- the reaction RuO(cymene)* → Ru(cymene)* + O* on Ru(10-11), cymene: p-cymene: rev-vdW-DF2 Ru-O distance in the transition state (breaking bond) 2.48 Å, magnitude of the transition state's imaginary frequency (rigid slab) 266 cm-1, net Bader charge on the adsorbate in the transition state -1.12 e, zero-point correction to the forward barrier -0.03 eV